Calculated properties

Crystal	Symmetry	Case	Method	Remark	Result
Be$_4$FeGe	F-43m, no. 216	-	DFT (r2SCAN)	-	bulk modulus B 159 GPa
UBiTe	P4/nmm, no. 129	under biaxial strain of +3% in the (001) plane	DFT-PBEsol	-	calculated electronic band gap 0.00 eV
La2InTe	R-3m	C2/m order	DFT-PBEsol	-	density of states within about 0.4 eV of the Fermi energy 0.645 states/eV per atom; relative energy E$_{rel}$ (reference: R-3m ordering) 0.003 meV/atom
Ar	Fm-3m, no. 225	under an applied pressure of 4 GPa	mTASK	doubtful	hole eff. mass (directional harmonic avg.) 2.071 m₀
ordered Hf$_{0.5}$Ti$_{0.5}$NiSi	Amm2, no. 38	-	MGGAC	-	density of states within about 0.2 eV of the Fermi energy 0.494 states/eV per atom
NbNi$_3$Si$_2$	C2/m, no. 12	-	DFT-PBEsol	-	density of states within about 0.4 eV of the Fermi energy 0.645 states/eV per atom
MgIn$_2$Se$_4$	I-4, no. 82	-	DFT (LDA)	-	calculated electronic band gap 1.19 eV
SnInBiTe4	-	sheet	hybrid DFT (HSE06)	-	calculated electronic band gap 0.60 eV